Simulation summary

[r2SCAN] Ti₁₀Si₅Te₂ in #68: ΔHf = -0.8 eV per atom
[HSE06] Pb₁₅NiS₃₂ in #5: ΔHf = -0.3 eV per atom
[r2SCAN] scheelite-type PbMoO₄: ΔHf = -2.0 eV per atom; vs experimental value: formation enthalpy -1052.3 kJ/mol, or -1.8177 eV/atom (wulfenite, 298 K)
[r2SCAN+rVV10] ThTe₄ in #97: ΔHf = -0.8 eV per atom
[r2SCAN] LiMn₂As in #115: ΔHf = -0.2 eV per atom
[r2SCAN] TaPt₉Sn₂ in #164: ΔHf = -0.5 eV per atom
[r2SCAN] NiPd₃AuHgAl₃ in #38: ΔHf = -0.6 eV per atom
[HSE06] PbF₂ in #136: ΔHf = -2.3 eV per atom; vs experimental value: PbF2 (orthorhombic, Pnma): formation enthalpy -2.34 eV/atom
[r2SCAN] Pt₈Pb in #166: ΔHf = 0.0 eV per atom
[HSE06] Ag₆Al₅Si₆BO₂₄ in #1: ΔHf = -2.4 eV per atom
[r2SCAN+rVV10] TaHS₂ in #160: ΔHf = -1.0 eV per atom
[LAK] Mg₄Cd₄Se₃S₅ in #115: ΔHf = -1.3 eV per atom
[r2SCAN] Ruddlesden-Popper Sr2TiO4 in I4/mmm: ΔHf = -3.4 eV per atom; vs experimental value: formation enthalpy -2309.2 kJ/mol (298 K)
[r2SCAN+rVV10] Rb₃Mg₂BrCl₆ in #123: ΔHf = -2.2 eV per atom
[r2SCAN+rVV10] GeOsSe in #31: ΔHf = -0.2 eV per atom
[r2SCAN] LiSrSb in #62: ΔHf = -1.1 eV per atom
[r2SCAN] Cu₆GaGe in #187: ΔHf = 0.0 eV per atom
[r2SCAN] CoPd₂Sn₃Te₃ in #29: ΔHf = -0.3 eV per atom
[r2SCAN+rVV10] CuAu-ordered CuGaS2 in P-4m2: ΔHf = -0.7 eV per atom
[r2SCAN] ordered OsGa₀.₅Al₁.₅ in #38: ΔHf = -0.5 eV per atom
[r2SCAN+rVV10] RbSnCl₃ in #4: ΔHf = -1.7 eV per atom
[r2SCAN+rVV10] MgCoSc2SbI4 in P3m1: ΔHf = -1.1 eV per atom
[r2SCAN] AgGa₁₁O₁₇ in #63: ΔHf = -1.9 eV per atom
[r2SCAN+U] Sr₁₆Co₇AuMo₈O₄₈ in #2: ΔHf = -2.4 eV per atom